Q: What does PBEsol give for Al2 As1 P1 [P-4m2] (P-4m2 order with 67% unlike pairs)?
A: The mean atomic volume is 21.7 Å^3/atom.

Task: estimate the r2SCAN result for K1 La1 O6 Ru2 [I-42m] (-1.5% biaxial strain in the (001) plane).
Answer: mean atomic volume 11.9 Å^3/atom

Task: estimate the PET-MAD-S 1.6 (machine-learned potential) result for Al1 Na1 O2 [Fd-3m].
Answer: mean atomic volume 15.7 Å^3/atom

Q: What does PBEsol give for In1 O3 V1 [Pnma]?
A: The mean atomic volume is 10.7 Å^3/atom.